DFT results

| Formula | Case | Functional | Remark | Result |
|---|---|---|---|---|
| the reaction cyclo[C(CH2CH3)(SiH2)CHCHCHCH]* → (EtCp)* + SiH2* on Ni/Si-terminated NiSi(010) (axes b < a < c) | - | harmonic transition-state theory on RPBE//rev-vdW-DF2 | - | log10 of the forward rate coefficient in s⁻¹ at 200 °C 6.3; log10 of the forward rate coefficient in s⁻¹ at 300 °C 7.5; log10 of the forward rate coefficient in s⁻¹ at 400 °C 8.4; log10 of the reverse rate constant in s⁻¹ at 300 °C, per site at unit coverages 2.6 |
| SiI3CH3(a) → SiI2CH3(a) + I(a) on the Si-terminated (10-12) face of NbSi2 | - | harmonic transition-state theory on RPBE//rev-vdW-DF2 | an adsorbed state has a lower form, perhaps behind a barrier; the reactant is unbound in this method, so this means little | log10 of the forward rate coefficient in s⁻¹ at 200 °C 9.3; log10 of the forward rate coefficient in s⁻¹ at 300 °C 9.9; log10 of the forward rate coefficient in s⁻¹ at 400 °C 10.3 |
| cyclo[CH2CHCHCHCH2CHCHCH]* + O* → cyclo[CCHCH2CHCHCHCH2CH]* + OH* on Rh(111) | - | harmonic transition-state theory on optB88-vdW//rev-vdW-DF2 | the same calculation in rev-vdW-DF2 missed its lab check on barriers | log10 of the forward rate constant in s⁻¹ at 200 °C, per site at unit coverages -2.6; log10 of the forward rate constant in s⁻¹ at 300 °C, per site at unit coverages 0.2; log10 of the forward rate constant in s⁻¹ at 400 °C, per site at unit coverages 2.1; log10 of the reverse rate constant in s⁻¹ at 300 °C, per site at unit coverages 2.8 |
| reaction Ti(CH3)2(Cp)* → Ti(CH3)(Cp)* + CH3* on Al-terminated Al3Ti(110) | - | harmonic transition-state theory on RPBE//rev-vdW-DF2 | - | log10 of the forward rate coefficient in s⁻¹ at 200 °C 12.2; log10 of the forward rate coefficient in s⁻¹ at 300 °C 12.4; log10 of the forward rate coefficient in s⁻¹ at 400 °C 12.4; log10 of the reverse rate constant in s⁻¹ at 300 °C, per site at unit coverages 9.0 |
| elementary step CH3CCHCCH3* → CH3CCHCCH2* + H* at the Co/Si-terminated (100) surface of CoSi | - | harmonic transition-state theory on optB88-vdW//rev-vdW-DF2 | the same calculation in rev-vdW-DF2 missed its lab check on barriers | log10 of the forward rate coefficient in s⁻¹ at 200 °C 10.6; log10 of the forward rate coefficient in s⁻¹ at 300 °C 11.1; log10 of the forward rate coefficient in s⁻¹ at 400 °C 11.6; log10 of the reverse rate constant in s⁻¹ at 300 °C, per site at unit coverages 9.6 |
| *CHC → *C2 + *H on Ru(0001) predosed with nitrogen to 5.9 atoms nm⁻² | 1.02 nm² surface supercell | harmonic transition-state theory on RPBE//rev-vdW-DF2 | the layer rearranges into a higher form than its reference, and a lower one may exist | log10 of the forward rate coefficient in s⁻¹ at 200 °C -4.2; log10 of the forward rate coefficient in s⁻¹ at 300 °C -1.1; log10 of the forward rate coefficient in s⁻¹ at 400 °C 1.1; log10 of the reverse rate constant in s⁻¹ at 300 °C, per site at unit coverages 4.3 |
| reaction Ir(chd)* + O* → Ir* + cyclo[CH(O)CHCH2CH2CHCH]* on Ir(111) | chd: 1,3-cyclohexadiene | harmonic transition-state theory on r²SCAN+rVV10//rev-vdW-DF2 | the same calculation in rev-vdW-DF2 missed its lab check on barriers; the saddle is only one stage's, and another may be higher; a much lower path may exist; DFT didn't follow the whole path | log10 of the forward rate constant in s⁻¹ at 200 °C, per site at unit coverages -12.1; log10 of the forward rate constant in s⁻¹ at 300 °C, per site at unit coverages -8.0; log10 of the forward rate constant in s⁻¹ at 400 °C, per site at unit coverages -5.1; log10 of the reverse rate constant in s⁻¹ at 300 °C, per site at unit coverages 2.8 |
| surface reaction N2H4(ads) + Br(ads) → NH2NH(ads) + HBr(ads) on Mo(111) | - | harmonic transition-state theory on r²SCAN+rVV10//rev-vdW-DF2 | the same calculation in rev-vdW-DF2 missed its lab check on barriers | log10 of the forward rate constant in s⁻¹ at 200 °C, per site at unit coverages -3.4; log10 of the forward rate constant in s⁻¹ at 300 °C, per site at unit coverages -0.4; log10 of the forward rate constant in s⁻¹ at 400 °C, per site at unit coverages 1.6; log10 of the reverse rate constant in s⁻¹ at 300 °C, per site at unit coverages 11.2 |